Computed values

We ran HSE06+D3(BJ) on O2 Se1 (I41/amd) (remark: doubtful: it includes the strain energy of another functional's geometry) and found that its total energy with respect to the P1 structure is 530.8 meV atom⁻¹. When TeSe (P63mc) is calculated with HSE06 (remark: doubtful: it includes the strain energy of another functional's geometry), the total energy with respect to the P1 structure is 325.6 meV atom⁻¹. When the aluminum selenide AlSe2 (Pa-3) is calculated with OFR2 (remark: doubtful: it includes the strain energy of another functional's geometry), the total energy with respect to the P1 structure is 107.6 meV atom⁻¹. We ran non-SCC DFTB (tight binding) on stishovite (SiO2) and found that its total energy with respect to the P1 structure is 137.5 meV atom⁻¹. We ran WC on S1 Te1 (P63mc) (remark: doubtful: it includes the strain energy of another functional's geometry) and found that its total energy with respect to the P1 structure is 418.7 meV atom⁻¹. When ZrSeTe (P21/m) is calculated with MS2 (remark: doubtful: it includes the strain energy of another functional's geometry), the total energy with respect to the P1 structure is 0.17 meV atom⁻¹. We ran TM on Mo1 Se1 Te1 (C2/m) (remark: doubtful: it includes the strain energy of another functional's geometry) and found that its total energy with respect to the P1 structure is -53.69 meV atom⁻¹.